DFT results

Within EAM (force field), PtCu2 (space group C2/m) (remark: without LO-TO splitting) is found to have a highest zone-center phonon frequency of 261 cm⁻¹.